| Crystal | Space group | Method | Remark | Mixing energy relative to Tl2SnFCl5 and Ag2SnFCl5 in the I4mm structure [meV/atom] |
|---|---|---|---|---|
| TlAgSnFCl5 | Imm2 | r2SCAN0 | doubtful: it includes the strain energy of another functional's geometry | 7.979 |